1. bare TiN(100), reaction Si(nPr)Cl3 → Si(nPr)Cl2* + Cl* (Si(nPr)Cl3 = trichloro(propyl)silane), 1.16 nm² cell: RPBE//r²SCAN+rVV10 (remark: r2SCAN+rVV10 missed its lab check on barriers) activation energy from the adsorbed state 0.10 eV, ΔE‡ relative to the separated reactants 0.21 eV
2. amorphous HfO2 with 6.7 OH per nm², Cl atom (bonded to Mo; accepting an H bond from O) of intact adsorbed MoOCl4, coverage 0.84 per nm²: HSE06 ΔSCF on r²SCAN+rVV10 geometries (remark: its lab check passed, but had no case like this; one small patch, and a learned potential made the glass; at best metastable, as a reacted form is lower; a bond of the surface opens) EB(Cl 2p3/2) (adsorbate-free surface E_vac = 0, calibrated to one experimental line) 202.73 eV
3. aqueous [TiOCl2(OH)(H2O)2]⁻, distorted octahedral, singlet: B3LYP-D4/C-PCM with no outer waters bond length d(Ti-Cl) 2.441 angstrom, d(Ti–O_oxo) 1.652 angstrom, Ti–O distance to the hydroxido ligand 1.879 angstrom, r_min(Ti–O_water) 2.258 angstrom, longest Ti–OH2 bond length 2.549 angstrom
4. SiH2OC(CH3)(CHC(CH3)(O)) adsorbed on Ni/Si-terminated NiSi(010) (axes b < a < c): rev-vdW-DF2 (remark: some starts fell apart, so it may be short-lived) net atoms-in-molecules (AIM) charge of the adsorbate -1.85 e, work-function difference between the surface with and without the adsorbate, one adsorbate per 1.16 nm² -0.76 eV, highest unscaled harmonic adsorbate frequency ω_max 3029 cm⁻¹
5. the gas-phase reaction GaH2(NMe2) → GaH3 + MeN=CH2: transition-state theory on r²SCAN-D4//PBE0-D3(BJ) (remark: not checked against measurements; the saddle lies below the separated products) log10 of the high-pressure-limit unimolecular rate constant k∞ in s⁻¹ at 200 °C -3.0, log10 of the high-pressure-limit unimolecular rate constant k∞ in s⁻¹ at 300 °C -0.1, log10 of the high-pressure-limit unimolecular rate constant k∞ in s⁻¹ at 400 °C 1.9
6. an isolated pair of neutral Mg and P atoms, lowest electronic state found, the interaction energy over the bare nuclei's repulsion: scalar-relativistic r²SCAN (remark: not checked against measurements) interatomic screening function at 0.4 Å separation 0.135, interatomic screening function at 0.45 Å separation 0.117, interatomic screening function at 0.5 Å separation 0.101, interatomic screening function at 0.6 Å separation 0.0683, interatomic screening function at 0.7 Å separation 0.0468, interatomic screening function at 0.8 Å separation 0.0331
7. SiH₂I on the mixed cobalt/silicon-terminated CoSi (100) surface: rev-vdW-DF2 Si-I bond length of the adsorbed species 2.77 angstrom
8. bare (111) face of platinum, reaction Hf(NMe2)4 → C8H23HfN4* + H* (by C-H scission; Hf(NMe2)4 = tetrakis(dimethylamido)hafnium) at a full inhibitor layer of bis(dimethylamino)dimethylsilane (bound by SiMe2(NMe2)2 → SiC6H17N2* + ½ H2; 1.2 per nm²), less one molecule per cell,, 10 Pa gas pressure, 1.67 nm² cell: transition-state theory on r²SCAN+rVV10 (remark: not checked against measurements; with estimated vibrations) Arrhenius activation energy for reaction from the adsorbed state (250 °C) 0.98 eV, log10 of the prefactor of the reaction from the adsorbed state in s⁻¹ at 250 °C 13.1, log10 of the surface reaction rate constant relative to the adsorbed state, k in s⁻¹, T = 250 °C 3.7, log10 of the reverse rate constant in s⁻¹ at 250 °C 1.6, decadic logarithm of the reaction probability per incident molecule at 250 °C 0.0
9. amorphous InGaZnO4 (cooled at 270 K/ps), O atom (bonded to 2 In and 2 Zn; 2.95 Å from the defect) at an O vacancy (charge 0; the missing O was bonded to 2 In and 1 Ga; nearest metals Ga at 1.1 Å, In at 2.0 Å, In at 3.0 Å, Zn at 3.2 Å and In at 3.6 Å): r2SCAN meta-GGA (remark: such values missed their lab check; a learned potential made the glass; includes a lasting rearrangement of the glass) ¹⁷O QCC (C_Q) 2.10 MHz, EFG tensor asymmetry 0.86
10. bare (110) face of tungsten, reaction Ru(tmm)(CO)3 → Ru(tmm)(CO)2* + CO* (Ru(tmm)(CO)3 = tricarbonyl(trimethylenemethane)ruthenium) at a full inhibitor layer of butanethiol (bound by BuSH → C4H9* + S* + ½ H2; 2.7 per nm²), less one molecule per cell,, 10 Pa gas pressure, 1.48 nm² cell: transition-state theory on rev-vdW-DF2//r²SCAN+rVV10 (remark: not checked against measurements; an unconfirmed saddle; the inhibitors move aside, over an unknown barrier; the product can fall back, so it assumes a further step that takes 1 s; with estimated vibrations) log10(r_net / s⁻¹) per site at 150 °C, competing reactions neglected -2.9, log10(r_net / s⁻¹) per site at 250 °C, competing reactions neglected -2.5, log10(r_net / s⁻¹) per site at 350 °C, competing reactions neglected -2.2
11. the aqueous cleavage of the Ti-N bond of Ti(NH2)3-NHTi(NH2)3 (a cluster model of a nitrogen-rich nitride of Ti) by H2O2 (keeping its O-O bond), 3 further explicit waters, etchant at 1 mol/L, a path on which the metal first binds the new group: ωB97M-V/C-PCM//B3LYP-D4 (remark: this method missed its lab check; the change with temperature is unreliable; another path, with a much lower barrier, may be taken instead; the metal has fewer neighbors than in many solids, so may react far more easily than its film; the metal may hold too few waters; ωB97M-V's barriers on metals are below measured ones; forms with a further bridge, which can be much lower, were left out) log10 of the Eyring rate constant per bond (s⁻¹) at 80 °C and 1 M etchant 7.1
12. reaction Co(tmeda)(C2H5)Cl* → Co(tmeda)(C2H4)Cl* + H* on Al/Co-terminated CoAl(110), tmeda: tetramethylethylenediamine: harmonic transition-state theory on optB88-vdW//rev-vdW-DF2 (remark: the same calculation in rev-vdW-DF2 missed its lab check on barriers; a pose with a barely broken bond is lower; the program warned about an electronic state) log10 of the reverse rate coefficient in s⁻¹ per surface site at 300 °C, for unit coverages of the reacting species 0.5